DFT results

Crystal & Space group & Theory & Result & experiment \\
\hline
Ba$_4$SbCl$_5$ & Immm & r²SCAN & D$_{calc}$ 3.678 g/cm^3; mean NN distance 3.181 Å; lattice parameter a 4.929 Å; length of lattice vector b 8.791 Å; c 17.68 Å; Cl–neighbour distance averaged over the 3 closest atoms 3.198 Å & - \\
primitive mixed CuAu CZTSe & - & r²SCAN & D$_{calc}$ 5.632 g/cm^3; mean NN distance 2.439 Å; lattice parameter a 5.692 Å; c 5.706 Å; Se–neighbour distance averaged over the 4 closest atoms 2.469 Å & Cu2ZnSnSe4 (I-4): density 5.67 g/cm³ \\
AlIn$_3$Sn$_2$S$_2$ & C2 & HSE & D$_{calc}$ 4.747 g/cm^3; mean NN distance 2.557 Å; lattice parameter a 13.83 Å; length of lattice vector b 6.274 Å; c 5.949 Å; lattice parameter β (conventional cell) 114.3 deg & - \\
GaAlBP3 & Imm2 & HSE & D$_{calc}$ 3.214 g/cm^3; mean NN distance 2.202 Å; lattice parameter a 3.597 Å; length of lattice vector b 3.613 Å; c 15.94 Å; average P-site bond length (4 nearest neighbors) 2.244 Å & - \\
HfAg & P2$_1$/m & r²SCAN & D$_{calc}$ 12.06 g/cm^3; mean NN distance 2.826 Å; lattice parameter a 3.169 Å; length of lattice vector b 4.404 Å; c 5.866 Å; lattice parameter β (conventional cell) 105.7 deg & - \\
CaGa$_2$Te$_4$ & P-42m & r²SCAN & D$_{calc}$ 4.430 g/cm^3; mean NN distance 2.707 Å; lattice parameter a 5.985 Å; c 7.219 Å; average Ca-site bond length (4 nearest neighbors) 3.048 Å & - \\
Ga$_3$AlP$_3$N & Amm2 & r²SCAN & D$_{calc}$ 4.038 g/cm^3; mean NN distance 2.169 Å; lattice parameter a 3.654 Å; length of lattice vector b 7.403 Å; c 10.43 Å; average N-site bond length (4 nearest neighbors) 2.073 Å & - \\
Pd$_3$TeS$_2$Se$_3$ & P3m1 & r2SCAN+D3(BJ) & D$_{calc}$ 7.084 g/cm^3; mean NN distance 2.510 Å; lattice parameter a 3.740 Å; c 14.47 Å; average Pd-site bond length (6 nearest neighbors) 2.515 Å & - \\
ZrNi2P2 & P-3m1 & r²SCAN & D$_{calc}$ 6.282 g/cm^3; mean NN distance 2.305 Å; lattice parameter a 3.690 Å; c 6.064 Å; average Zr-site bond length (6 nearest neighbors) 2.675 Å & - \\
BaAlInO$_4$ & P6$_3$ & r²SCAN & D$_{calc}$ 4.830 g/cm^3; mean NN distance 1.948 Å; lattice parameter a 5.448 Å; c 9.178 Å; Al–neighbour distance averaged over the 4 closest atoms 1.751 Å; In–neighbour distance averaged over the 4 closest atoms 2.034 Å & - \\
Hf$_2$ZrTa$_3$Mn$_6$ & Cmmm & r²SCAN & D$_{calc}$ 12.27 g/cm^3; mean NN distance 2.659 Å; lattice parameter a 4.376 Å; length of lattice vector b 13.12 Å; c 6.226 Å; Hf–neighbour distance averaged over the 8 closest atoms 2.730 Å & - \\
Pt5AuIn2 & I4/mmm & r²SCAN & D$_{calc}$ 17.68 g/cm^3; mean NN distance 2.849 Å; lattice parameter a 5.735 Å; c 8.007 Å; average Pt-site bond length (12 nearest neighbors) 2.855 Å & - \\